Simulation summary

DFT (PBEsol) run on tetragonal AlPO4 [I-4], neutral point defect V_Al, 30-atom supercell at -1% (001) epitaxial strain finished: net spin moment of the cell = 3 μB, largest spin moment on one atom = 0.415 μB
DFT (r2SCAN) run on HfZrGeTiO8 [I-4] (remark: doubtful: the cell and its end members may not have kept one structure) finished: energy of mixing from HfZr2TiO8 and HfGe2TiO8 in the I-4 structure = 40.34 meV/atom